DFT results

When CaBi2Se4 (space group R-3m) (temperature: 900, carriers: electrons, doping: 19) is calculated with r2SCAN, the μe (AMSET, 900 K, second-best axis) is 22 cm² V⁻¹ s⁻¹, the Fröhlich scattering fraction for electrons in the impurity-free crystal at 900 K is 96 %, the intrinsic electron–polar-phonon scattering rate at 900 K is 260.0 per ps, the AMSET carrier mobility at an n-type doping level of 10¹⁹ cm⁻³ and T = 900 K is 15 cm² V⁻¹ s⁻¹, the electrical conductivity at an electron concentration of 10¹⁹ cm⁻³ and 900 K (AMSET) is 26 S/cm and the (S²σ)_max along the best-performing axis (n-type, T = 900 K, AMSET) is 3.6 μW/(cm K²).
We ran r2SCAN+rVV10 on monoclinic Sr₃Zn₂P₄ (space group C2/m) (remark: without scattering by electrons) and found that its lattice thermal conductivity along the a axis at 300 K from the Boltzmann transport equation with r2SCAN is 3.52 W/mK, its lattice thermal cond. κ_latt ∥ b (T = 300 K, r2SCAN, Boltzmann eq.) is 4.46 W/mK, its κL along c at 300 K (r2SCAN-BTE) is 3.13 W/mK, its mean κ_lat at 300 K with no phonon–isotope scattering (r2SCAN phonon BTE) is 3.78 W/mK and its κL along the highest-κ direction at 300 K (r2SCAN, BTE) is 4.46 W/mK.
When orthorhombic KY₂CuS₄ (space group Cmcm) is calculated with r2SCAN, the net magnetization is 0.0 Bohr magnetons per atom.
We ran r2SCAN on a (210) slab of cubic gadolinium ruthenate (space group Fd3̄m) (remark: may be polar) and found that its γ_surf is 1.7 J m⁻².
When Ba4Se3S (space group I4/mmm) (temperature: 300, grain: 20, mass of: S, mass: 79.9) is calculated with Boltzmann equation in r2SCAN+rVV10, with S's mass set to 79.9, the share of κ_lat due to interband phonon tunnelling at 300 K (r2SCAN, Boltzmann equation, mass substitution on one element) is 3.00 %, the r2SCAN BTE 4ph share of heat-carrying phonon scattering at T = 300 K with mass substitution on one element is 17.0 %, the phonon MFP at 50% κL accumulation at 300 K from the r2SCAN BTE with the atomic mass of one element modified is 38.2 nm, the BTE-calculated LTC along the a axis at 300 K using r2SCAN with one element assigned a different mass is 6.68 W/mK, the phonon thermal conductivity along the b axis at T = 300 K from r²SCAN Boltzmann transport calculations with the mass of one atomic species modified is 6.68 W/mK and the lattice thermal conductivity along the c axis at 300 K (BTE, r2SCAN, one element's mass modified) is 6.34 W/mK.
When a (100) slab of tetragonal Zn₂SiSe₄ (space group I4̄2m) is calculated with r2SCAN+rVV10, the γ_surf is 0.5 J m⁻².
We ran r2SCAN on orthorhombic Sr₂Ag₃ (space group Cmcm) and found that its elastic shear modulus is 15 GPa and its Young's modulus E is 39 GPa.
When tetragonal MgZnS₂ (space group P4̄m2) is calculated with HSE06, without spin-orbit coupling, the calculated bandgap of the photodiode absorber is 3.76 eV.
We ran HSE06 on tetragonal In₂SbP (space group I4̄2d) and found that its calculated energy band gap is 0.8 eV.
When monoclinic Cd₃Te₂S (space group Cc) (temperature: 300) is calculated with r2SCAN, the κL along the highest-κ direction at 300 K (r2SCAN, BTE) is 3.80 W/mK, the mean κ_lat at 300 K with no phonon–isotope scattering (r2SCAN phonon BTE) is 3.61 W/mK, the four-phonon scattering fraction for heat-carrying modes at 300 K from the Boltzmann transport equation with r2SCAN is 21.1 %, the κ-weighted median phonon MFP (r2SCAN, BTE, 300 K) is 173.4 nm, the lattice thermal conductivity along the a axis at 300 K from the Boltzmann transport equation with r2SCAN is 3.64 W/mK and the lattice thermal cond. κ_latt ∥ b (T = 300 K, r2SCAN, Boltzmann eq.) is 3.42 W/mK.
When monoclinic CsTlSiS₃ (space group C2/m) (gap: HSE06) is calculated with the Bethe-Salpeter equation (on r2SCAN's bands), the BSE binding energy of the lowest singlet exciton is 0.654 eV, the energy separation from S1 to the first bright excitonic state is 198 meV, the energy difference ΔE between the first non-dark singlet state and the lowest singlet state is 0.000 meV, the total oscillator strength per unit volume of the lowest-energy bright exciton is 0.94 per nm³, the first bright exciton's oscillator strength in its most strongly absorbed polarisation is 2.8 per nm³ and the E(S1) − E(T1) is 185.3 meV.
We ran r2SCAN on orthorhombic HfTi₂N₂ (space group Immm) and found that its net magnetization is 0.0 Bohr magnetons per atom.